Calculated properties

Crystal; Symmetry; System; Functional; Remark; Electron effective mass [m_e]
Ag2CdSiSe4; Pmn21; -; PBEsol; -; 0.08
Al5GaP5As; P1, no. 1; -; PBEsol; -; 0.31
MgCd3Se4; R3m, no. 160; -; mBJ; -; 0.20
selenium dioxide; Pmc21, no. 26; biaxial ε_∥ = +1%, (010) plane; GAM; -; 1.28
Cs2PdSe2; Immm, no. 71; -; PBEsol; doubtful; 0.94
Ba2GaNbO6; P4/mmm, no. 123; -0.8% uniaxial strain parallel to [100]; PBEsol; doubtful; 0.41
NaLuAg2Cl6; R3, no. 146; pressure: 6 GPa; HSE06; -; 0.40
CsKGe2H6; Pm; -; LDA; -; 0.90
LiYTi2O6; R3, no. 146; in the LiScTi2O6 lattice; r²SCAN; doubtful; 2.28
Tl3NaS2; P-4m2, no. 115; -; HLE16; -; 0.34
C3H6N8; P-1, no. 2; -; rVV10; doubtful: the cell isn't fully relaxed; 4.17
SrGa2Te4; Cccm; -; GLLB-SC; -; 0.25
MgSiSbAs; I212121; -; TASK; -; 0.26
Mg2Ti2Ir2InAl; P-4m2, no. 115; biaxial ε_∥ = -0.5%, (001) plane; MVS; doubtful; 0.97
Si7Ge2Sn5; R3m, no. 160; -; MS1; doubtful: the gap is so narrow that the bands may be inverted; 0.12
Rb2PtC6N6; P-31m, no. 162; -; PBEsol; doubtful; 4.21
InGa3P4; P-4m2, no. 115; in the InAl3P4 lattice; LDA; doubtful; 0.09
PbAl2O4; P21/m; -; EV93; -; 0.91
MgZn2Cl6; C2/m, no. 12; -; vdW-DF2; -; 0.43
ScZrTaO6; P42nm, no. 102; [001]–[110] shear strain: +1.5%; mBEEF; -; 1.64
CO2-III; Cmce; at 4 GPa; r2SCAN+D3(BJ); -; 1.24
Zn3Se2Te; I-4m2, no. 119; ε = +3% along [100], all other strain components zero; r²SCAN; -; 0.11
C5H10N10S2; P-1; -; r2SCAN+D3(BJ); doubtful: two programs disagree under rVV10; 2.85
GaB2NP2; P3m1, no. 156; -; HSE06; doubtful; 0.25